Calculated properties

[r2SCAN+rVV10] molybdenum disulfide (P63/mmc), 2H polytype, pure shear stress on the (0001) plane in the [2-1-10] direction: distance between the Mo-S neighbours that the load stretches most (at 0% shear strain) = 2.404 Å, distance between the Mo-S neighbours that the load stretches most (at 1.4% shear strain) = 2.404 Å, distance between the Mo-S neighbours that the load stretches most (at 3.5% shear strain) = 2.405 Å, distance between the Mo-S neighbours that the load stretches most (at 5.2% shear strain) = 2.405 Å, distance between the Mo-S neighbours that the load stretches most (at 6.1% shear strain) = 2.405 Å, distance between the Mo-S neighbours that the load stretches most (at 7% shear strain) = 2.405 Å